With PBEsol, we obtain for the orthorhombic SrH2 (001) surface (t_film = 7.2 Å) an ionisation energy of 4.3 eV.
Calculations on the SnCO4 (100) surface [I-4, no. 82] (t_film = 9.7 Å) with PBE+D3 yield an ionisation energy of 8.4 eV.